Compound; Space group; System; Method; Result
monoclinic LuHOSe(100) surface; P21/m; 15.2 Å film; N12-SX; theoretical minimum vertical band gap 3.684 eV
RbAmCO5; P63/mmc; -; HSE; maximum local spin moment 3.348 Bohr magnetons
rhombohedral TiTa2NbC3; R3m; neutral antisite Ta on the Nb sublattice (Ta_{Nb}), 28-atom cell; GGA-PBEsol; mean density of states in a window of roughly ±0.4 eV centred on E_F 0.466 states/eV per atom
orthorhombic GaAl5N6; Amm2; -; r²SCAN0; "theoretical largest E_g near the Fermi energy 5.404 eV; theoretical energy of the lowest unoccupied state relative to the highest occupied state 5.404 eV"